Simulation summary

Task: estimate the DFT-HSE06 result for a Cl–Hf defect pair (Cl_O–Hf_Al) in α-Al2O3 (R-3c) (charge +1, spin 1/2, about C1 symmetry, nucleus: Al with 6 O at 1.84 to 2.00 Å, 3.48 Å from the atom with the most spin) (remark: the isotropic part lacks core polarization).
Answer: smallest-magnitude principal component of A(²⁷Al) 23.8 MHz, intermediate-magnitude principal component of A(²⁷Al) 24.2 MHz and largest-magnitude principal value of the ²⁷Al hyperfine tensor 28.5 MHz

Task: estimate the DFT-HSE06 result for Al-site Os in wurtzite AlN (charge 0, spin 1/2, about Cs symmetry, nucleus: Al with 4 N at 1.89 to 1.92 Å, 3.3 Å from the atom with the most spin, mean of 2 alike) (remark: the isotropic part lacks core polarization).
Answer: smallest-magnitude principal component of A(²⁷Al) 3.09 MHz, intermediate-magnitude principal component of A(²⁷Al) 3.40 MHz and largest-magnitude principal value of the ²⁷Al hyperfine tensor 4.82 MHz